First-principles data

According to MACE-MPA-0 (machine-learned potential), Ag2Mn (space group Pnma) has a lowest zone-centre optic mode frequency (negative when imaginary) of 53.24 cm⁻¹.

At the GGA-PBEsol level, Ca4CdNi4 (space group C2/m) shows a lowest zone-centre optic mode frequency (negative when imaginary) of 75.18 cm⁻¹.

According to rev-vdW-DF2, GeBi2Sb2Te7 (space group P-3m1) has a lowest zone-centre optic mode frequency (negative when imaginary) of 12.00 cm⁻¹.

According to PET-OMAD-S+D3(BJ) (machine-learned potential), Br2S2Ti (space group C2/m) has a lowest zone-centre optic mode frequency (negative when imaginary) of 73.60 cm⁻¹.